{"compound": "AgSe", "space_group": "C2/m", "method": "r2SCAN+D4", "net moment [μB/atom]": 0.0}
{"compound": "HgSnF₆", "space_group": "R-3", "method": "DFT (r2SCAN)", "net moment [μB/atom]": 0.0}
{"compound": "CsAs4O6I", "space_group": "P6/mmm", "method": "optB86b-vdW", "net moment [μB/atom]": 0.0}
{"compound": "ordered BeTe₀.₅Se₀.₅", "space_group": "R3m", "method": "vdW-DF-cx", "net moment [μB/atom]": 0.0}
{"compound": "copper diselenide (CuSe₂)", "space_group": "Pnnm", "method": "DFT (r2SCAN)", "net moment [μB/atom]": 0.0}
{"compound": "Pd₉Tl₂Pb", "space_group": "P4/mmm", "method": "DFT (r2SCAN)", "net moment [μB/atom]": 0.0}
{"compound": "B1 thorium monoselenide", "method": "DFT (r2SCAN)", "net moment [μB/atom]": 0.0}
{"compound": "NbTeSe", "space_group": "P3m1", "method": "optB86b-vdW", "net moment [μB/atom]": 0.0}
{"compound": "Er₂(C₂O₄)(HPO₃)₂·4H₂O", "space_group": "P-1", "method": "DFT (r2SCAN)", "remark": "4f moments left out", "net moment [μB/atom]": 0.0}
{"compound": "orthorhombic calcium titanium oxide", "method": "r2SCAN+rVV10", "net moment [μB/atom]": 0.0}
{"compound": "CsAu₃Sn₄", "space_group": "P-3m1", "method": "DFT (r2SCAN)", "net moment [μB/atom]": 0.0}
{"compound": "ScZrNi₂Pb₂", "space_group": "P-4m2", "method": "DFT (r2SCAN)", "net moment [μB/atom]": 0.0}
{"compound": "RuIr2Zn", "space_group": "I-4m2", "method": "DFT (r2SCAN)", "net moment [μB/atom]": 0.0}
{"compound": "Ca(PF₆)Cl", "space_group": "P-1", "method": "DFT (r2SCAN)", "net moment [μB/atom]": 0.0}
{"compound": "ZrGaSn", "space_group": "Cmmm", "method": "DFT (r2SCAN)", "net moment [μB/atom]": 0.0}
{"compound": "MAX-phase Ti₂AlN", "method": "r2SCAN+rVV10", "net moment [μB/atom]": 0.0}
{"compound": "Ni₆InTe₂", "space_group": "Cmcm", "method": "r2SCAN+rVV10", "net moment [μB/atom]": 0.0}
{"compound": "LaOs₂B₂", "space_group": "Fddd", "method": "DFT (PBEsol)", "net moment [μB/atom]": 0.0}
{"compound": "ZnAl₂Rh₂O₇", "space_group": "R3m", "method": "DFT (r2SCAN)", "net moment [μB/atom]": 0.0}
{"compound": "Lu₃InSe₆", "space_group": "C2/m", "method": "r2SCAN+rVV10", "net moment [μB/atom]": 0.0}
{"compound": "Sc₄C₂PI", "space_group": "R-3m", "method": "DFT (r2SCAN)", "net moment [μB/atom]": 0.0}
{"compound": "Ba₂Pt", "space_group": "R-3m", "method": "r2SCAN+rVV10", "net moment [μB/atom]": 0.0}
{"compound": "Cu3Ga4Al", "space_group": "R-3m", "method": "DFT (r2SCAN)", "net moment [μB/atom]": 0.0}
{"compound": "KVO₃·H₂O", "space_group": "Pna2₁", "method": "DFT (r2SCAN)", "net moment [μB/atom]": 0.0}
{"compound": "Cu2ZnGeO4", "space_group": "Pc", "method": "HSE06+D3", "net moment [μB/atom]": 0.0}
{"compound": "Ca₃NdNi₄", "space_group": "P-6m2", "method": "DFT (r2SCAN)", "remark": "4f moments left out; the magnetic order is undecided", "net moment [μB/atom]": 0.0}
{"compound": "Tl₂Ta₂O₇", "space_group": "Fd-3m", "method": "DFT (r2SCAN)", "net moment [μB/atom]": 0.0}
{"compound": "B1 gadolinium mononitride", "method": "DFT (r2SCAN)", "net moment [μB/atom]": 3.5, "measured": "saturation moment per atom 3.5 μB"}
{"compound": "BaCdI₄", "space_group": "C2/c", "method": "HSE06+D3", "net moment [μB/atom]": 0.0}
{"compound": "LaNiGaGe", "space_group": "Cmcm", "method": "DFT (LDA)", "net moment [μB/atom]": 0.0}
{"compound": "KLiNb2O6", "space_group": "R3", "method": "HSE06+D3", "net moment [μB/atom]": 0.0}
{"compound": "SnBr₂F₂", "space_group": "I4/mmm", "method": "rev-vdW-DF2", "net moment [μB/atom]": 0.0}